First-principles data

## InSc2N3 in #47
PBEsol results
a: 3.209 Å
cell parameter along the b axis: 4.555 Å
c-axis lattice parameter: 9.589 Å
calculated density: 5.846 g/cm3
average nearest-neighbour interatomic distance: 2.251 Å
mean bond length at the Sc site for 6-fold coordination: 2.259 Å